Computed values

According to hybrid DFT (HSE06), Nb2MoO8 in P21/c has a calculated minimum direct energy gap of 1.44 eV. At the DFT (r2SCAN) level, TiNbVO₆ in Cm shows a ρ_calc of 4.90 g/cm^3, a signed distance to the hull of all other phases (positive above) of 2 meV/atom and a cohesive energy E_c of 6.62 eV/atom. At the DFT (r2SCAN) level, Sc2ZnB6 in Cmmm shows a V/N of 10 Å³/atom. At the DFT (r2SCAN) level, Ti₄NbC₃N₂ in R3̄m shows a V/N of 10 Å³/atom.